Computed values

- amorphous In-Ga-Zn oxide (In:Ga:Zn = 3:2:1), Ga atom (neighbours O at 1.84, 1.84 and 1.88 Å; H at 1.59 Å; nearest metal Ga at 3.00 Å; 1.59 Å from the defect) at an O vacancy holding two H (charge 0; as two H on metals; the missing O was bonded to 2 In, 1 Ga and 1 Zn; nearest metals Zn at 1.9 Å, Ga at 2.1 Å, In at 2.5 Å, In at 3.1 Å and In at 3.6 Å): DFT (r2SCAN) (remark: such values missed their lab check; a learned potential made the glass) ⁷¹Ga NMR quadrupolar coupling parameter C_Q 25.5 MHz, electric-field-gradient (EFG) asymmetry η 0.27
- amorphous InGaZnO4, Ga atom (bonded to 4 O; 2.65 Å from the defect) at an O vacancy (charge 0; the missing O was bonded to 1 In, 1 Ga and 1 Zn; nearest metals Zn at 1.7 Å, Ga at 1.7 Å, In at 2.5 Å, Ga at 2.6 Å and In at 2.9 Å): DFT (r2SCAN) (remark: such values missed their lab check; a learned potential made the glass; includes a lasting rearrangement of the glass) ⁷¹Ga NMR quadrupolar coupling parameter C_Q 19.2 MHz, electric-field-gradient (EFG) asymmetry η 0.51
- a-In–Ga–Zn–O with cation ratio In:Ga:Zn = 3:1:1, Ga atom (bonded to 4 O; 3.37 Å from the defect) at an O vacancy holding one H (charge -1; as H on metal; the missing O was bonded to 2 In and 2 Zn; nearest metals Zn at 2.0 Å, In at 2.3 Å, In at 2.4 Å, Ga at 2.5 Å and Zn at 2.6 Å): DFT (r2SCAN) (remark: such values missed their lab check; a learned potential made the glass; it may ionize in a larger cell; metals trap two of the electrons, and in HSE06 such forms are almost never as stable as charge +1; the sign means little, as η is near 1) ⁷¹Ga NMR quadrupolar coupling parameter C_Q 18.2 MHz, electric-field-gradient (EFG) asymmetry η 0.91
- a-InGaO (In:Ga = 1:2), Ga atom (bonded to 5 O; to 6 O without the defect; 2.25 Å from the defect) at an O vacancy (charge +2; the missing O was bonded to 4 Ga; nearest metals Ga at 2.1 Å, Ga at 2.1 Å, Ga at 2.1 Å, Ga at 2.2 Å and Ga at 3.3 Å): DFT (r2SCAN) (remark: such values missed their lab check; a learned potential made the glass) ⁷¹Ga NMR quadrupolar coupling parameter C_Q -12.2 MHz, electric-field-gradient (EFG) asymmetry η 0.75
- amorphous In-Ga-Zn oxide (In:Ga:Zn = 2:1:2), Ga atom (bonded to 5 O; 2.29 Å from the defect) at interstitial H (charge +1; as a hydroxyl; nearest metals Ga at 2.3 Å, Zn at 2.4 Å, Ga at 2.5 Å, Ga at 2.9 Å and In at 3.3 Å): DFT (r2SCAN) (remark: such values missed their lab check; a learned potential made the glass; includes a lasting rearrangement of the glass) ⁷¹Ga NMR quadrupolar coupling parameter C_Q -10.0 MHz, electric-field-gradient (EFG) asymmetry η 0.78
- a-In–Ga–Zn–O with cation ratio In:Ga:Zn = 1:3:6, Ga atom (bonded to 4 O; 3.54 Å from the defect) at an O vacancy holding one H (charge +1; as H on metal; the missing O was bonded to 2 Ga and 1 Zn; nearest metals Ga at 1.8 Å, Zn at 2.3 Å, Ga at 2.3 Å, Zn at 3.1 Å and Ga at 3.1 Å): DFT (r2SCAN) (remark: such values missed their lab check; a learned potential made the glass) ⁷¹Ga NMR quadrupolar coupling parameter C_Q 13.6 MHz, electric-field-gradient (EFG) asymmetry η 0.50
- a-In–Ga–Zn–O with cation ratio In:Ga:Zn = 4:1:1, Ga atom (bonded to 4 O; 3.00 Å from the defect) at interstitial H (charge -1; as H on metal; nearest metals In at 1.8 Å, In at 2.0 Å, In at 2.9 Å, In at 3.0 Å and Ga at 3.0 Å): LAK on r²SCAN geometries (remark: such values missed their lab check; a learned potential made the glass; usually not the lowest form at this charge) ⁷¹Ga NMR quadrupolar coupling parameter C_Q 16.8 MHz
- a-In–Ga–Zn–O with cation ratio In:Ga:Zn = 1:2:1, Ga atom (bonded to 4 O; 3.54 Å from the defect) at an O vacancy holding one H (charge +1; as H on metal; the missing O was bonded to 3 Ga; nearest metals Ga at 1.7 Å, Ga at 2.7 Å, Zn at 3.2 Å, Ga at 3.3 Å and Zn at 3.5 Å): LAK on r²SCAN geometries (remark: such values missed their lab check; a learned potential made the glass) ⁷¹Ga NMR quadrupolar coupling parameter C_Q -21.8 MHz